hexagonal CMoNbRu (space group P6̄m2)
functional: HSEsol
calculated energy band gap: 0.0 eV